1. AgAlTe2 (I-42d), Hg substituting for Al, 1 in 8: DFT-r2SCAN lattice parameter along the a axis 6.345 Å, c 12.34 Å, average distance from the dopant site to its 4 nearest neighbors 2.814 Å, volume change per atom 0.988 %
2. TaSnS4 (C2/m), sheet, 5 layers: HSE12 (remark: doubtful) work function 5.76 eV
3. CuZnGaSe₃(010) slab (Cm), 4.0 Å thick film: r2SCAN+rVV10 computed smallest valence-to-conduction band gap at the same k-point 1.837 eV
4. CuGa₅O₈ (F4̄3m), neutral point defect V_{Ga} (6-fold site), 28-atom simulation cell: DFT-PBEsol electronic density of states near the Fermi level (within about 0.4 eV) 0.269 states/eV per atom, spin polarisation of the electronic states near the Fermi level -65.80 %, M_tot per cell 3 Bohr magnetons, largest atomic spin magnetic moment 0.718 Bohr magnetons
5. LaNiCuSi₂(100) slab (I4̄m2), 6.1 Å thick film: HISS work function 3.87 eV
6. Mg₂Sc₃Ni₃ (P6₃/mcm), neutral point defect V_{Mg}, vs. pure elements, 32 atoms/cell: DFT (LDA) (remark: doubtful: it includes the strain energy of another functional's geometry) formation energy E_f 1.76 eV
7. LaAgOSe(101) slab (P4/nmm), 11.2 Å thick film: HISS+SOC electron affinity 1.40 eV
8. HfZr2TiSi8 (Amm2), Nb substituting for Zr, 1 in 8: rev-vdW-DF2 (remark: doubtful: it includes the strain energy of another functional's geometry) substitution energy 0.99 eV
9. Ca3Al2Ge4 (C2/m), (010) surface, 8.2 Å film: DFT-r2SCAN (remark: doubtful) work function 3.52 eV
10. Fe₄CoGa(101) slab (P4/mmm), 10.8 Å thick film: DFT-PBEsol magnetic moment per atom 1.87 μ_B/atom
11. SrPd₄Bi₂, thin (001)-oriented layer, about 11 Å thick, orientation given in the ordered crystal's axes, with antimony in place of the outermost bismuth: DFT-r2SCAN electronic density of states near the Fermi level (within about 0.2 eV) 0.586 states/eV per atom
12. MgSc2Ni (P4/mmm), (110) surface, 9.0 Å film: DFT-PBEsol surface energy 1.24 J/m^2
13. InGa₅P₆ (P2), neutral point defect In_{Ga} (site 1 of 3), vs. pure elements, 24 atoms/cell: DFT-PBEsol formation energy E_f 0.60 eV
14. Cs₆OTe₂ (P3̄), point defect Sb_{Te}, 1/6 substitution: DFT-r2SCAN (remark: doubtful) M_tot per cell 1 Bohr magnetons
15. Fr₂RbNbTe₄(100) slab (I4̄2m), 18.4 Å thick film: vdW-DF-cx (remark: doubtful: the cells may differ in a second way, such as a distortion that only some of them made, so their differences needn't come from the stated change) VBM depth below vacuum 4.81 eV
16. Sr₂IrGe(010) slab (Amm2), 11.8 Å thick film: DFT-r2SCAN surface energy 0.87 J/m^2
17. Fe₄Pt₃Ni₇ (P4/mmm): SevenNet-0 (machine-learned potential) polycrystalline shear modulus in the Voigt-Reuss-Hill approximation 56.26 GPa, isotropic Young's modulus in the Voigt–Reuss–Hill (VRH) scheme 154.2 GPa, elastic stiffness constant C11 304.3 GPa, elastic stiffness constant C12 109.2 GPa, elastic stiffness constant C13 180.7 GPa, elastic stiffness constant C33 241.2 GPa
18. Co₃Si (P6₃/mmc), point defect Ag_{Co}, 1/18 substitution: DFT-PBEsol electronic density of states near the Fermi level (within about 0.4 eV) 1.354 states/eV per atom
19. CaIrSn(101̄0) slab (P6̄2m), 18.6 Å thick film: DFT-PBEsol surface energy 1.20 J/m^2
20. Ca₂HgI₄ (R3̄m), neutral point defect V_{Hg}, 28-atom simulation cell: DFT-HSE06 computed maximum bandgap in the neighbourhood of the Fermi energy 3.976 eV, computed gap between the highest occupied and lowest unoccupied levels 3.976 eV
21. OsRuP₄ (P2/m): DFT-r2SCAN mean atomic volume 14.7 Å³/atom
22. Sc₂Rh₅CuB₂ (P4/mbm): r2SCAN+SOC electronic density of states near the Fermi level (within about 0.4 eV) 0.469 states/eV per atom
23. Cd₅Zn₃Se₈ (Cm), neutral point defect Znᵢ, vs. pure elements, 32 atoms/cell: DFT (LDA) (remark: doubtful: it includes the strain energy of another functional's geometry) formation energy E_f 1.51 eV
24. YSc2InN4 (Imma): DFT-PBEsol bulk modulus B 191 GPa
25. Gd2CoAl4Ge2 (I4/mmm), (001) surface, 9.7 Å film: DFT-HSE06 work function 2.55 eV
26. Yb₅Sn₃ (I4/mcm), neutral point defect Cᵢ, 32-atom simulation cell: r2SCAN+D3(BJ) electronic density of states near the Fermi level (within about 0.4 eV) 8.175 states/eV per atom
27. MgCdZn₃O₅ (Cm), neutral point defect Mgᵢ, vs. pure elements, 30 atoms/cell: DFT-PBEsol formation energy E_f 0.25 eV
28. Pt₇Pd₂(0001) slab (P3̄1m), 6.8 Å thick film: DFT-PBEsol electronic density of states near the Fermi level (within about 0.2 eV) 2.408 states/eV per atom
29. Ti₂NbPd (P4/mmm), neutral point defect V_{Nb}, 32-atom simulation cell: DFT-HSE06 electronic density of states near the Fermi level (within about 0.4 eV) 0.796 states/eV per atom
30. Y₅SnTe₄ (I4/m), neutral point defect Hᵢ, 30-atom simulation cell: DFT-r2SCAN electronic density of states near the Fermi level (within about 0.4 eV) 0.436 states/eV per atom
31. Rb₃As₂ (C2/c), neutral point defect V_{Rb} (14-fold site), As-rich case, periodic cell with 30 atoms: DFT-HSE06 (remark: doubtful: it includes the strain energy of another functional's geometry) formation energy E_f 0.29 eV
32. Sn₇Ge₄Si (P3m1), neutral point defect V_{Sn} (site 7 of 7), vs. pure elements, 36 atoms/cell: optB88-vdW formation energy E_f 2.01 eV